DFT results

formula, system, functional, zero-point energy shift of the penetration transition state relative to the free-gas limit [eV]
one Ne atom on free-standing monolayer h-BN with a ten-atom hole (two fused rings) whose 8 rim atoms each carry one H, "the relaxed defect's two sides differ, and one is called the upper", r2SCAN+rVV10, 0.019
one H2 molecule on free-standing pristine monolayer InSe, -, r2SCAN+rVV10, 0.143